{"formula": "BaHg2Tl2", "sg": "P42/mnm", "case": "r2SCAN structure", "xc": "HSE06 + Boltzmann transport with a constant mean free path", "remark": "not checked against measurements", "transverse Lorentz-force magnetoresistance Δρ/ρ (mean over three axes, B × MFP = 100 T nm) [%]": 3.7, "transverse Lorentz-force magnetoresistance Δρ/ρ (mean over three axes, B × MFP = 1000 T nm) [%]": 62, "longitudinal Lorentz-force magnetoresistance Δρ/ρ0 (three-axis mean, B × mean free path = 100 T nm) [%]": 2.1, "longitudinal Lorentz-force magnetoresistance Δρ/ρ0 (three-axis mean, B × mean free path = 1000 T nm) [%]": 25}